PBE run on La2Y3LuO9 (Cm) finished: electron effective mass m* = 1.15 m0
GLLB-SC run on W2TeO9 (Cmmm) (remark: doubtful) finished: electron effective mass m* = 0.38 m0
GLLB-SC run on MgO₂Zn (Cm), uniaxially strained by +1.5% along [100] finished: electron effective mass m* = 0.35 m0
PBEsol+D3 run on sodium bismuth sulfide (Cccm) (remark: doubtful) finished: electron effective mass m* = 0.19 m0
PBE run on HfO₈Zr₃ (P4̄2m), under biaxial strain of -1% in the (110) plane finished: electron effective mass m* = 0.80 m0
r2SCAN run on hafnium titanate (P2₁/m) finished: electron effective mass m* = 1.52 m0
GFN1-xTB (tight binding) run on anatase titania (I4₁/amd), under biaxial strain of -1.6% in the (100) plane (remark: doubtful) finished: electron effective mass m* = 1.05 m0 [experiment: unstrained TiO2 (anatase, I41/amd): electron mass = 1 m_e (single crystal)]
PBE+D3 run on GeMg₂N₄Si (P2₁), under biaxial strain of -1% in the (010) plane finished: electron effective mass m* = 0.31 m0